Calculated properties

Formula	Symmetry	Theory	Result
Rb5Te2I2	Cmce	r2SCAN+rVV10	site moments (Te) 0.34 μB
hexagonal Sc2VFe3	P6_3/mmc, hexagonal	r2SCAN	interband ε2 (3 eV) 19; interband ε2 (5 eV) 8.3